KTaO3 in Pm-3m (cubic perovskite structure, in tension along [111], other stresses relaxed) was studied in PBEsol (remark: past the first instability in r2SCAN), where its true tensile stress at 60% strain equals 70.1 GPa.